Crystal & Space group & System & Method & Remark & Result \\
\hline
gaseous P(iPr)Cl2 & - & name: dichloro(isopropyl)phosphine & binary-encounter-Bethe (BEB) theory on G0W0 levels//ωB97X-D3(BJ) & not checked against measurements & electron energy at the peak of the ionization cross section 69 eV \\
YPt2Si2 & I4/mmm & - & PBEsol & the lattice has imaginary phonons at 295 K in one or more functionals & lattice constant a 4.1208 Å; lattice constant c 9.8831 Å \\
H absorbed interstitially just beneath the Ti5Si3(0001) surface with Si/Ti termination & - & weakest-bound H at 10.4 atoms/nm² (5/cell), most stable site at 2.15–4.3 Å depth, others still adsorbed & r2SCAN+rVV10 on rescaled rev-vdW-DF2 geometries & the same calculation in rev-vdW-DF2 missed its lab check on pure metals; the slab may have a lower magnetic state & energy relative to H on the surface -0.47 eV \\
Mo & Im-3m & random substitution of molybdenum by silver, concentration of 12.0 per 100 host sites & PBEsol & - & typical distance from Ag to the nearest Ag 2.89 Å; typical distance from Ag to the nearest Mo 2.74 Å; typical distance from Mo to the nearest Mo 2.64 Å \\
amorphous mixed oxide of indium, gallium and zinc in the atomic proportions 2:3:1 & - & In atom (bonded to 5 O; 3.94 Å from the defect) at interstitial H (charge +1; as a hydroxyl; nearest metals Ga at 2.5 Å, Zn at 2.6 Å, Zn at 2.8 Å, In at 2.9 Å and In at 2.9 Å) & r2SCAN & not checked against measurements; a learned potential made the glass; without the cell's charged background, about 0.2 eV higher per unit of positive charge; with the core hole its sign may differ & initial-state In 1s binding-energy shift (relative to its element's mean in the defect-free film) -0.13 eV; initial-state In 1s binding-energy shift (relative to the same atom without the defect) 0.05 eV \\
diffusion of the pair of substitutional Mn and a vacancy on Ni sites in bulk CsCl-type NiAl & - & - & PBEsol & not checked against measurements & migration barrier 2.70 eV \\
an extra Ag atom in borosilicate glass with four B to 15 Si & - & charge 0, mean over cells' lowest sites & r2SCAN+rVV10 on r2SCAN geometries & not checked against measurements; the glass is a bond-switching model & solution energy (against bulk Ag) 2.64 eV; solution energy (against a free Ag atom) -0.53 eV \\
pre-reaction complex of the gas-phase silylation RhCl3 + SiH2Cl2 → Rh(SiHCl2)Cl2 + HCl & - & in the singlet electronic state & ωB97X-D3(BJ) & a ground state's spin is unsure & entropy at 298 K and 1 bar relative to the separated reactants -170.9 J/(mol K) \\